compound	symmetry	system	functional	remark	result
Zr$_{4}$SnC$_{2}$Se	No. 187	-2.25% biaxial strain in the (0001) plane	r²SCAN	-	cell volume per atom 16.8 Å3/atom
KSrBi	No. 129	-	r²SCAN	doubtful	hole conductivity effective mass (directional harmonic mean) 1.451 mₑ
half-Heusler TiPtGe	-	-0.75% uniaxial strain along [110]	HSE06	-	cell volume per atom 17.3 Å3/atom
TaRhAu	No. 107	-	r²SCAN	-	lattice parameter along the a axis 3.367 Å; c 8.648 Å; density 16.29 g/cm³; average distance from each atom to its closest neighbor 2.710 Å; shortest Ta–neighbor distance in the first coordination shell 2.681 Å; longest Ta bond length in the first coordination shell 3.367 Å